Computed values

With ωB97M-V//r2SCAN+rVV10, we obtain for the reaction O-InMe2* + H2O + H2O → O-InMe(OH)* + CH4 + H2O (co-reactant's ligand exchange; following O-H* + InMe3 → O-InMe2* + CH4; the grafted In is bonded to one O and one OH of the surface) on α-cristobalite SiO2(101) with 4.9 single silanols per nm² (1.63 nm² cell) (remark: r2SCAN+rVV10 missed its lab check on barriers) an activation barrier from the adsorbed state of 1.37 eV, an apparent activation energy (TS relative to the separated reactants) of 0.11 eV, an energy barrier of the reverse surface reaction, from adsorbed products of 1.97 eV and an overall energy barrier including desorption (largest rise from any state to a later one) of 1.37 eV.